First-principles data

Compound  Case  Functional  Remark  Result
isolated slab of 6 cation layers cleaved from bulk rutile TiO2 (P42/mnm) along the (101) plane  2×1 slab model with a 50 Å² cross section, 2 HF added to each of its two faces  r²SCAN+rVV10  not checked against measurements; sensitive to the arrangement of H; the k-mesh can miss a band edge  bulk-referenced electron affinity (average of the two surfaces) 5.51 eV
unsupported 6-cation-layer ZrO2 (001) slab cleaved from the monoclinic P21/c phase  under -1.5% biaxial strain, clean surfaces  HSE06 on r²SCAN+rVV10 geometries  not checked against measurements; the k-mesh can miss a band edge  bulk-referenced electron affinity (average of the two surfaces) 3.23 eV
unsupported 6-cation-layer HfO2 (001) slab cleaved from the monoclinic P21/c phase  bare surfaces  r²SCAN+rVV10  not checked against measurements; the k-mesh can miss a band edge  bulk-referenced electron affinity (average of the two surfaces) 3.23 eV
unsupported 4-cation-layer Hf0.5Zr0.5O2 (010) slab cleaved from the antipolar Pbca phase  Miller indices referred to a 10.0 × 5.2 × 5.1 Å cell, alternating Hf and Zr planes, clean surface  HSE06 on r²SCAN+rVV10 geometries  not checked against measurements; the k-mesh can miss a band edge  bulk-referenced electron affinity (average of the two surfaces) 4.21 eV
a free-standing (110) film of 8 cation layers cut from cubic (fluorite, Fm-3m) CeO2  with 1 × (O replaced by 2 F) on each face per 42 Å² cell  r²SCAN+rVV10  not checked against measurements; the k-mesh can miss a band edge  bulk-referenced electron affinity (average of the two surfaces) 5.65 eV
a free-standing (01-12) film of 8 cation layers cut from α (corundum, R-3c) Al2O3  indexed on a 4.8 × 4.8 × 13.0 Å cell, at -2% biaxial strain, bare  r²SCAN+rVV10  not checked against measurements; the k-mesh can miss a band edge  bulk-referenced electron affinity (average of the two surfaces) -0.18 eV
isolated GaN(0001) slab of 10 cation planes built from the P6_3mc wurtzite phase  cell: 2×2, cell area: 35 Å², adsorbates per cell: 3 × (F⁻ on positive face + H⁺ on negative face)  r²SCAN+rVV10  not checked against measurements; sensitive to the arrangement of H; the k-mesh can miss a band edge  χ (bulk CBM, P⁺ surface) 5.54 eV; electron affinity from the bulk CBM at the negative polar surface 1.80 eV
freestanding (110)-oriented film of rocksalt MgO (Fm-3m, 10 cation layers thick)  under -2% biaxial strain, clean surfaces  one-shot HSE06 on r²SCAN+rVV10 orbitals and geometries  not checked against measurements; the k-mesh can miss a band edge  bulk-referenced electron affinity (average of the two surfaces) -0.37 eV
isolated slab of 7 cation layers cleaved from bulk α-Ga2O3 (corundum, R-3c) along the (10-10) plane  indices in the a, b, c = 5.0, 5.0, 13.4 Å setting, adsorbate-free  r²SCAN+rVV10  not checked against measurements; the k-mesh can miss a band edge  bulk-referenced electron affinity (average of the two surfaces) 4.46 eV